{"formula": "intermetallic MgYTl (10-10)", "sg": "P-62m", "case": "12.9 Å thick", "xc": "DFT-PBEsol", "density of states within about 0.2 eV of the Fermi energy [states/eV per atom]": 0.633}